DFT results

hydroxylated (0001) surface of α-Al₂O₃ at a bridging OH coverage of 15.3 nm⁻², band of the O-H stretch of hydrogen-bonded OH bonded to two Al (the higher in wavenumber of 2 such; one mode per cell) at the reacting site after the step O-H* + (O)2MoF4* → (O)3MoF3* + HF (earlier: MoF6 binds at O-H and loses F as HF, then the grafted group loses F as HF to another O-H), 1.4 nm² per periodic cell by rev-vdW-DF2 (remark: not checked against measurements; the product may have lower forms) -> infrared intensity (per cell, field normal to the surface) 1.9 km/mol
diamond cubic silicon (space group Fd3̄m), Al_Si-Cᵢ, N↑ − N↓ equivalent to 1 μB at q = 0 and 0 μB at q = -1, higher-lying local minimum at q = -1 by HISS (remark: such values missed their lab check) -> vertical emission energy if radiative (electron capture at charge 0) 0.11 eV, vertical photoionization energy (electron release from charge -1) 0.36 eV, vertical emission energy if radiative (hole capture at charge -1) 1.06 eV, vertical photoionization energy (hole release from charge 0) 1.31 eV
Ta₂AlC (space group P6₃/mmc), Mnᵢ by DFT-r2SCAN (remark: not checked against measurements) -> solution energy (against bulk Mn) 1.96 eV
Ru in place of one Si atom 0.5 Å below the Si/Ti-terminated C54-TiSi2(131) surface, axes a < b < c, Ru relaxes off the site by BEEF-vdW on rescaled rev-vdW-DF2 geometries (remark: the same calculation in rev-vdW-DF2 missed its lab check on pure metals; a host atom moved far off its site) -> substitution energy (Ru taken from solid Ru, Si returned to solid Si) 0.37 eV, segregation energy (from the like site 4.6 Å deep, negative if this site is favored) -1.01 eV
amorphous In-Ga-Zn-O (In:Ga:Zn = 1:3:6), Zn atom (with a share of the trapped electrons; neighbours O at 1.97, 2.08 and 2.19 Å; nearest metal Ga at 2.56 Å; 1.3 Å from the defect) at an O vacancy (charge 0; the missing O was bonded to 1 Ga and 2 Zn; nearest metals Zn at 1.3 Å, Ga at 1.6 Å, Ga at 2.8 Å, Zn at 2.9 Å and Zn at 3.4 Å) by LAK on r2SCAN geometries (remark: such values missed their lab check; a learned potential made the glass) -> quadrupole coupling C_Q of ⁶⁷Zn -23.0 MHz, field-gradient asymmetry η 0.59
N₂O* dissociation to NO* and N* on the Ir(111) surface with 1.9 preadsorbed EtCp ligands per nm², slab cell with a surface area of 1.61 nm² by harmonic transition-state theory on optB88-vdW//rev-vdW-DF2 (remark: the same calculation in rev-vdW-DF2 missed its lab check on clean surfaces' barriers; the layer rearranges into a lower form than its reference) -> log10 of the backward rate constant in s⁻¹ (300 °C, per site at unit coverages) -0.1
GaN(10-10), with one OH on each top Ga and one H on each top N, after adsorbing 2.0 HF per nm², 0.99 nm² cell by r2SCAN+rVV10 (remark: a rebuilt layer, which a real surface needn't reach) -> shift of the vacuum level from the unmodified surface (against the potential deep in the slab) -0.39 eV
MoO₂F₂ on NH-precovered Mo(110) (10.7 NH/nm²), slab cell with a surface area of 1.12 nm² by RPBE//rev-vdW-DF2 (remark: the same calculation in rev-vdW-DF2 missed its lab check on clean surfaces; the layer rearranges into a higher form than its reference, and a lower one may exist) -> adsorption energy (negative if bound) -0.81 eV
amorphous In-Ga-Zn-O (In:Ga:Zn = 1:4:1), Ga atom (bonded to 4 O and 1 H; to 5 O without the defect; 1.82 Å from the defect) at an O vacancy holding one H (charge +1; as H on metal; the missing O was bonded to 3 Ga and 1 Zn; nearest metals Ga at 1.8 Å, Ga at 2.0 Å, Ga at 2.4 Å, Zn at 2.6 Å and Ga at 3.6 Å) by DFT-r2SCAN (remark: such values missed their lab check; a learned potential made the glass) -> quadrupole coupling C_Q of ⁷¹Ga 13.0 MHz, field-gradient asymmetry η 0.16
the third transition state in the aqueous cleavage of the Ge-O bond of GeF3-OSi(OH)3 (a cluster model of a silicate of Ge) by H2O2 (keeping its O-O bond), 3 further explicit waters, etchant at 1 mol/L, associative path; at this point: 2 H transfers by ωB97M-V/SMD//B3LYP-D4 -> Ge-O Wiberg bond order (bond to the leaving group) 0.45, intrinsic atomic orbital charge on the central Ge 1.81 e, intrinsic atomic orbital charge on the leaving O -0.90 e
unpassivated clean InN(112̄0) surface, reaction C3H8(g) → CH(CH3)2* + H* (dissociative adsorption; CH(CH3)2 goes to the In atom and H to the N atom) at two bonded surface atoms (bare In and bare N), in-plane supercell area 1.40 nm² by r2SCAN+rVV10 (remark: not checked against measurements) -> adsorption energy before reaction (negative if bound) -0.51 eV, reaction energy (from the separated reactants to the product, at the best site found) -1.08 eV
aluminum (space group Fm3̄m), randomly distributed substitutional Ni on Al sites, mean over directions with stationary atoms, 2.9 defects for every 100 sites of the host lattice by PBEsol + Kubo-Greenwood -> residual resistivity 4.4 μΩ cm, residual resistivity per defect concentration 1.5 μΩ cm per % of sites
the gas-phase ligand exchange SiH(CH3)3 + GeH4 → SiH2(CH3)2 + GeH3CH3 by PBE0-D3(BJ)//ωB97X-D3(BJ) (remark: not checked against measurements) -> activation enthalpy at 298 K (from separated reactants, singlet path) 308.1 kJ/mol
monoclinic hafnium dioxide (space group P2₁/c), Ca_Hf-Nb_Hf, charge -2, spin 1/2, about C1 symmetry, nucleus: Ca with 7 O at 2.21 to 2.41 Å, part of the defect, 3.26 Å from the atom with the most spin by DD-PBE0 on HSE06 geometries (remark: the isotropic part lacks core polarization) -> isotropic ⁴³Ca hyperfine coupling a -0.50 MHz, axial ⁴³Ca hyperfine coupling b (A∥ = a + 2b) -0.15 MHz
CH₃ adsorbed on Si-terminated IrSi(011) (axes b < a < c) carrying 8.9 preadsorbed Cl per nm², slab cell with a surface area of 1.57 nm² by r2SCAN+rVV10//rev-vdW-DF2 (remark: the same calculation in rev-vdW-DF2 missed its lab check on clean surfaces) -> adsorption energy (negative if bound) -1.84 eV, change in adsorption energy from the clean surface (positive if weaker) 0.87 eV
amorphous In-Ga-Zn-O (In:Ga:Zn = 5:1:3), H atom (neighbours Zn at 1.77 Å (which has 3 O), In at 1.84 Å (5 O); nearest O at 2.33 and 2.55 Å) at an O vacancy holding one H (charge -1; as H on metal; the missing O was bonded to 4 In; nearest metals In at 1.7 Å, In at 1.8 Å, In at 2.2 Å, In at 2.4 Å and Zn at 3.2 Å) by HSE06 on r2SCAN geometries (remark: such values missed their lab check, which had only other elements; a learned potential made the glass; it may ionize in a larger cell; metals trap two of the electrons, and in HSE06 such forms are almost never as stable as charge +1) -> quadrupole coupling C_Q of ²H 0.045 MHz, field-gradient asymmetry η 0.48
beta-gallia, Li_Ga-S_O, charge -1, spin 1/2, on the Ga site with 4 O at a mean 1.84 Å and the O site with 3 Ga at a mean 1.91 Å, about Cs symmetry, nucleus: Li with 3 O at 1.82 to 1.83 Å and 1 S at 2.37 Å, part of the defect, 2.37 Å from the atom with the most spin by PBEsol on HSE06 geometries (remark: this charge is never the stable one) -> isotropic ⁷Li hyperfine coupling a -1.97 MHz, axial ⁷Li hyperfine coupling b (A∥ = a + 2b) 1.23 MHz, quadrupole coupling eQVzz/h of ⁷Li -0.34 MHz, net spin on the atom (in its Voronoi cell) 0.008 electrons
α-cristobalite SiO₂(101) with 4.9 single Si-OH groups per nm², reaction O-Fe(C5H5)* + H2O + H2O → O-Fe(OH)* + CpH + H2O (co-reactant's ligand exchange; following O-H* + FeCp2 → O-Fe(C5H5)* + CpH; the grafted Fe is bonded to one O and one OH of the surface), in-plane supercell area 1.63 nm² by HSE06-D3(BJ)//r2SCAN+rVV10 (remark: r2SCAN+rVV10 missed its lab check on barriers) -> activation barrier (from the adsorbed state) 1.27 eV, transition-state energy (relative to the separated reactants) -0.22 eV, reverse barrier (from the adsorbed products) 1.19 eV, overall barrier (largest rise from any state to a later one, desorption included) 1.71 eV
bare β-Si3N4(0001), surface Si atom (bonded to 3 N and H; 0.3 Å below the adsorbate-free surface's top heavy atom) beside intact adsorbed Si2H6, coverage 0.67 per nm² by r2SCAN ΔSCF on r2SCAN+rVV10 geometries (remark: its lab check passed, but had no case like this; the surface is metastable, as it has a lower form; at best metastable, as a reacted form is lower) -> core-level Si 2p3/2 binding energy (from the vacuum level of the adsorbate-free surface, calibrated to one measured line) 106.95 eV, core-level Si 2p3/2 binding-energy shift (relative to the substrate's own line) 0.14 eV, initial-state part of the Si 2p3/2 shift (relative to the substrate's own line) 0.24 eV, final-state (screening) part of the Si 2p3/2 shift (relative to the substrate's own line) -0.10 eV
diamond-cubic germanium, S_Ge-Oᵢ, at the measured lattice, charge +1, Cs symmetry, atom: the defect's O, with 2 Ge as neighbours by DFT-r2SCAN (remark: the cell may be too small) -> on-site force constant (stiffest axis, with all other atoms held) 37.5 eV/Å², on-site force constant (middle axis, with all other atoms held) 7.84 eV/Å², on-site force constant (softest axis, with all other atoms held) 0.81 eV/Å²
Be diffusion along the Σ5 (310)[001] symmetric tilt grain boundary in fcc Rh by DFT-PBEsol (remark: the same calculation in r2SCAN missed its lab check) -> activation energy including any defect formation (along [001]) 1.68 eV, activation energy including any defect formation (along [1-30]) 1.73 eV, activation energy in the easiest direction minus the bulk's -1.68 eV, activation energy in the easiest direction minus the bulk's, plus the segregation energy -2.66 eV
product complex (PC) for the ligand exchange Ti(CH₃)₂F₂(g) + Al(CH₃)₃(g) → Ti(CH₃)₃F(g) + Al(CH₃)₂F(g), total electron spin 0 by r2SCAN-D4//ωB97X-D3(BJ) (remark: not checked against measurements) -> enthalpy at 298 K relative to the separated reactants -94.8 kJ/mol
IGZO (space group P2/m), Ga_Zn-Li_Zn, Ga and Zn ordered in rows, charge +1, spin 1/2, about C1 symmetry, nucleus: Zn with 4 O at 1.96 to 2.04 Å, 2.04 Å from the atom with the most spin by PBEsol on HSE06 geometries -> quadrupole coupling eQVzz/h of ⁶⁷Zn 9.54 MHz, net spin on the atom (in its Voronoi cell) 0.012 electrons
anatase polymorph of TiO₂ doped substitutionally with 1 Lu (for Ti) and interstitially with 1 H per 16 formula units, most stable of the arrangements considered, mechanically free, symmetry Pm by r2SCAN+rVV10 (remark: not checked against measurements; 4f levels left out) -> calculated band gap 2.58 eV
N vacancy with added H and F near the interface of Al2O3 on GaN(0001), distance from interface 1 1.5 Å, within GaN, (0001) Ga-face in contact with Al₂O₃ by HISS (remark: one site in one model; one charge is only metastable; includes a wider rearrangement of the stack; an unsure charge correction; the same calculation in HSE06 missed its lab check) -> transition level above valence band of GaN (-1/-3) 4.18 eV
amorphous In-Ga-Zn-O (In:Ga:Zn = 2:3:1), In atom (bonded to 6 O; 3.88 Å from the defect) at an O vacancy (charge +2; the missing O was bonded to 2 In, 1 Ga and 1 Zn; nearest metals In at 2.3 Å, Zn at 2.3 Å, In at 2.9 Å, Ga at 2.9 Å and Ga at 3.4 Å) by DFT-r2SCAN (remark: not checked against measurements; a learned potential made the glass; without the cell's charged background, about 0.2 eV higher per unit of positive charge; with the core hole its sign may differ) -> initial-state In 1s binding-energy shift (relative to its element's mean in the defect-free film) 0.13 eV, initial-state In 1s binding-energy shift (relative to the same atom without the defect) 0.05 eV
amorphous In-Ga-Zn-O (In:Ga:Zn = 1:2:1), O atom (bonded to 1 In, 1 Ga and 1 Zn; 3.61 Å from the defect) at interstitial H (charge -1; as a hydroxyl; nearest metals Ga at 2.2 Å, Zn at 2.4 Å, Zn at 2.5 Å, Ga at 2.5 Å and Zn at 2.6 Å) by HSE06 on r2SCAN geometries (remark: such values missed their lab check; a learned potential made the glass; metals trap two of the electrons, and in HSE06 such forms are almost never as stable as charge +1; includes a lasting rearrangement of the glass) -> quadrupole coupling C_Q of ¹⁷O 5.65 MHz
gas-phase dissociation dmap⁺ (rearranged) → (CH3)2NCH2C(O)CH3⁺ + H, parent molecule: 1-dimethylamino-2-propoxyl radical by ωB97M-V//ωB97X-D3(BJ) (remark: not checked against measurements) -> dissociation energy at 0 K 3.94 eV
Co occupying Al sites at the coincidence-lattice interface of RuAl(110) against Si-terminated SiC(111) of the 3C polytype, area per solute 1.64 nm², supercell with 13:20 surface cells, rotation angle 16.1°, in-plane strains in SiC of 0.8% and -1.3% by DFT-r2SCAN (remark: this method missed its lab check; an idealized interface, with no sites tried inside the SiC) -> Rice-Wang change in the work of separation per solute atom (negative if embrittling) (solute on the RuAl fracture surface) 0.54 eV, change in the work of separation per area (solute on the RuAl fracture surface) 0.05 J/m²
WSi2 (space group I4/mmm), interstitial N, under 1 bar each of NH3 and H2, if no compound forms by PBEsol on rescaled r2SCAN geometries (remark: not checked against measurements) -> log10 of the solubility in N atoms per host atom (100 °C) -48.0, log10 of the solubility in N atoms per host atom (400 °C) -26.1, log10 of the solubility in N atoms per host atom (800 °C) -15.8
amorphous In-Ga-O with In:Ga = 2:1, Ga atom (bonded to 6 O; to 5 O without the defect; 2.60 Å from the defect) at an O vacancy (charge +2; the missing O was bonded to 2 In and 2 Ga; nearest metals In at 1.8 Å, Ga at 2.1 Å, In at 2.2 Å, Ga at 2.6 Å and Ga at 3.4 Å) by DFT-r2SCAN (remark: such values missed their lab check; a learned potential made the glass; includes a lasting rearrangement of the glass) -> quadrupole coupling C_Q of ⁷¹Ga -18.2 MHz, field-gradient asymmetry η 0.84
Ru2Al3 (space group I4/mmm), Os2Al3-type structure, in shear on (010) along [100], other stresses relaxed by DFT-r2SCAN -> stiffness of the softest long-wavelength acoustic wave (at 17.5% shear strain) 29.4 GPa, stiffness of the softest long-wavelength acoustic wave (at 21% shear strain) 25.3 GPa